Calculated properties

r²SCAN run on boundary diffusion of Ti in hcp Ru along the (112̄1)[11̄00] symmetric tilt boundary (remark: this method missed its lab check) finished: Ti–V pair migration energy along [11̄00] (Ru sites) = 1.54 eV, Ti–V pair migration energy along [112̄6̄] (Ru sites) = 1.56 eV
HSE06 on r2SCAN geometries run on amorphous In-Zn oxide (In:Zn = 1:1), In atom (bonded to 6 O; 3.97 Å from the defect) at interstitial H (charge -1; as H on metal; nearest metals In at 1.8 Å, Zn at 2.6 Å, In at 3.1 Å, Zn at 3.1 Å and Zn at 3.1 Å) (remark: such values missed their lab check, which had only other elements; a learned potential made the glass; usually not the lowest form at this charge; the sign means little, as η is near 1) finished: ¹¹⁵In nuclear quadrupole coupling constant (C_Q) = -76 MHz
r2SCAN ΔSCF on r2SCAN+rVV10 geometries run on adsorbate-free Ge(100) with buckled Ge-Ge dimers in a p(2×2) arrangement, C atom (bonded to H, N and C; C-N 1.34 Å, C-C 1.41 Å) of intact adsorbed pyrrole, coverage 0.78 per nm² (remark: not checked against measurements; less sure, as electrons probably drifted into a level that the hole pulls down) finished: core-level C 1s binding-energy shift (relative to C bonded to H, N and C in gaseous pyrrole) = -0.42 eV, final-state (screening) part of the C 1s shift (relative to C bonded to H, N and C in gaseous pyrrole) = -2.55 eV
r²SCAN run on TiAlN₂ (I4₁/amd, #141), Mgᵢ migration, an ordered alloy finished: q_Bader(Mg) at the transition state = 1.61 e, local magnetic moment on Mg in the transition state = 0 μ_B, V_rel (saddle point) = 20.8 Å³, d_min(Mg-N) at the TS = 1.83 angstrom, d_min(Mg-Al) at the TS = 2.11 angstrom, d_min(Mg-Ti) at the TS = 2.20 angstrom
ωB97M-V/SMD//B3LYP-D4 run on third transition state in the aqueous cleavage of the Si-Si bond of SiHF2-SiH3 (a cluster model of silicon) by F⁻ with NH4⁺, 3 further explicit waters, etchant at 1 mol/L, its parts already together, associative path; at this point: 2 H transfers finished: intrinsic atomic orbital (IAO) charge on the Si center = 1.78 e, IAO charge on the leaving Si = -0.18 e
rev-vdW-DF2 run on Mg_Mo in MoSi₂(101̄1) (hexagonal, Si termination, site depth 2.4 Å) (remark: metastable, as a structure with a displaced host atom lies lower) finished: vertical offset of Mg above the highest atoms of the clean substrate = -2.27 angstrom, Mg offset from the lattice site = 0.12 angstrom, distance from the magnesium atom to its nearest silicon neighbor = 2.62 angstrom, distance from the magnesium atom to its nearest molybdenum neighbor = 3.10 angstrom, AIM atomic charge q_Mg = 1.53 e, maximum displacement of the host atoms = 0.35 angstrom
LC-ωPBE-D3(BJ)/SMD//B3LYP-D4 with no outer waters run on aqueous conversion of [Co(H2PO4)3(H2O)3]⁻ (octahedral, quartet, ligand bound by 3 phosphoryl O, protonated at phosphoryl O ×6) to [Co(H2PO4)3(H2O)2]⁻ (trigonal bipyramidal, quartet, ligand bound by 3 phosphoryl O, protonated at phosphoryl O ×6), balanced by liquid water; ligand, in any protonation state: phosphate (remark: not checked against measurements) finished: standard ΔG at 25 °C = 13.7 kJ/mol
binary-encounter-Bethe (BEB) theory on G0W0 levels//ωB97X-D3(BJ) run on gaseous RhCl3, name: rhodium trichloride (remark: not checked against measurements; a ground state's spin is unsure) finished: Maxwell-averaged electron ionisation rate coefficient ⟨σv⟩ at Te = 2 eV = 3.5e-16 m³/s, Maxwell-averaged electron ionisation rate coefficient ⟨σv⟩ at Te = 3 eV = 3.2e-15 m³/s, Maxwell-averaged electron ionisation rate coefficient ⟨σv⟩ at Te = 5 eV = 2.2e-14 m³/s, Maxwell-averaged electron ionisation rate coefficient ⟨σv⟩ at Te = 10 eV = 1.1e-13 m³/s